[ωB97X-D3(BJ)] gaseous HfCp(OMe)3⁻, doublet, anion of: (cyclopentadienyl)trimethoxohafnium (remark: the ion is at best metastable): narrowest O–Hf–O angle = 84 degrees, widest O–Hf–O angle = 143 degrees